Calculated properties

Formula  Case  Theory  Remark  q_F from Bader charge analysis, averaged over added F with 3 La in the first coordination shell [e]  d(F-La), mean for added F bonded to 3 La [Å]
(0001) face of hexagonal La2O3, initially bare, after each of 5.8 O per nm² is replaced by 2 F  1.20 nm² slab cell  r2SCAN+rVV10  a rebuilt layer, which a real surface needn't reach; the slab may be too thin  -0.83  2.535